Crystal  Symmetry  System  Functional  Remark  Result
rhombohedral Li7VO6  R3, #146  -  PBEsol  -  formation energy from the elements -2.09 eV atom⁻¹
rodolicoite (iron phosphate)  -  -  SCAN  not the ground state; doubtful  hole eff. mass (directional harmonic avg.) 3.830 m_0
orthorhombic TaNbO4  Cmmm, #65  at 9 GPa  r2SCAN+rVV10  -  theoretical bandgap 0.00 eV
HfSnO4  Cmmm  +3% uniaxial strain along [100], other dimensions held  GW (G0W0 from PBE)  -  theoretical bandgap 3.34 eV
trigonal ScGe2SbTe5  P3m1, #156  +2% biaxial strain in the (0001) plane, other dimensions held  rev-vdW-DF2  -  theoretical bandgap 0.41 eV
orthorhombic TiNbMo2  Imm2, #44  +1.6% uniaxial strain along [100]  PBE  -  theoretical bandgap 0.00 eV
Mn2Hf2Ti2Si5  Ibam  -  PBE  -  lattice parameter along the a axis 7.817 Å; b lattice parameter 16.54 Å; length of lattice vector c 5.086 Å
ReNCl4  I4  +1.6% uniaxial strain along [001]  LDA  -  theoretical direct band gap 1.135 eV
hexagonal K3Na3NiO4  P63mc, #186  -  PBE+U  -  volume per atom 16.8 Å³ per atom
tetragonal Fe5Co2Ni3  P4/mmm, #123  +2.25% shear strain between [001] and [110]  MACE-MPA-0 (machine-learned potential)  -  strain-induced change in total energy 1.829 meV per atom; shear stress σ_s 2.271 GPa
monoclinic Ti3VO6  Pm, #6  -1% uniaxial strain along [010]  PBEsol  -  mean density of states in a window of roughly ±0.2 eV centred on E_F 0.455 states/eV per atom; highest spin moment of any atom 0.189 Bohr magnetons; strain-induced change in total energy 1.044 meV per atom; uniaxial stress (+ tensile, − compressive) -2.819 GPa; spin polarization near the Fermi level 4.94 %
LiTaF3  R-3  -  r2SCANh  -  theoretical bandgap 0.56 eV
MnZnTiO4  P4122  -  PBE+U  -  highest spin moment of any atom 4.570 Bohr magnetons
Cd2HgSTe2  Imm2  +1.6% uniaxial strain along [001], other dimensions held  HSE06  -  theoretical bandgap 0.59 eV
cubic Zr3Ag  Pm-3m, #221  -0.5% biaxial strain in the (001) plane  AM05  -  minimum optical phonon frequency ω_min at the Γ point (imaginary modes negative) 117.8 cm^-1
HfZr2TiO8  C222  +4.5% shear strain between [010] and [100]  PBEsol  -  strain-induced change in total energy 2.141 meV per atom; shear stress σ_s 1.170 GPa
tetragonal zirconium oxysulfide  -  +0.75% biaxial strain in the (001) plane  PBE  -  minimum optical phonon frequency ω_min at the Γ point (imaginary modes negative) 158.7 cm^-1
tetragonal WIrAl3  I4mm, #107  -  PBE  -  ρ_calc 10.32 g/cc; avg. NN distance r_NN 2.639 Å; lattice parameter along the a axis 3.154 Å; length of lattice vector c 14.78 Å; average distance from the Ir site to its 14 nearest neighbors 2.844 Å
monoclinic WMoS2Se2  Cm, #8  -  PET-OMAD-S+D3(BJ) (machine-learned potential)  -  volume per atom 17.5 Å³ per atom
monoclinic Sb4S4BrI3  Pm, #6  -  PET-OMat-S+D3(BJ) (machine-learned potential)  without LO-TO splitting  highest Γ-point phonon frequency 313 cm^-1
Co3Cu  P-3m1  -  SCAN  -  theoretical bandgap 0.00 eV
CoSi  P63/mmc  -  MACE-MPA-0 (machine-learned potential)  -  ΔE (vs. Pmmn phase) 482.3 meV per atom
cubic Eu3Pd6Ge2  Im-3m, #229  -  PBE+U  -  volume per atom 20.9 Å³ per atom
monoclinic BaSrCd4Si4  Cm, #8  -  PET-OMat-S (machine-learned potential)  without LO-TO splitting  highest Γ-point phonon frequency 281 cm^-1
rhombohedral Sc2InGaO6  R3, #146  -  r²SCAN  -  theoretical direct band gap 3.922 eV
trigonal TiNb2MoN4  P3m1, #156  -1% biaxial strain in the (11-20) plane  revPBE  -  mean density of states in a window of roughly ±0.2 eV centred on E_F 0.406 states/eV per atom
orthorhombic TaNb7N8  Fmm2, #42  -  LAK  doubtful: it includes the strain energy of another functional's geometry  formation energy from the elements -1.26 eV atom⁻¹
hexagonal Nb3VSe6  P6322, #182  -  PBEsol  -  volume per atom 19.4 Å³ per atom
monoclinic Pb2ZrHfO6  Cm, #8  on the lattice of Pb2ZrTiO6  PBE  without LO-TO splitting  highest Γ-point phonon frequency 804 cm^-1
tetragonal YSc2InN4  I4/mmm, #139  -  PBE  -  K_0 175 GPa
monoclinic NiFe  C2/m, #12  -  PBE  -  d_min(Fe–first shell) 2.461 Å; longest center-to-vertex distance in the Fe coordination polyhedron 2.581 Å
ZrGe2SiO8  Cmmm  -  r²SCAN  -  theoretical bandgap 2.94 eV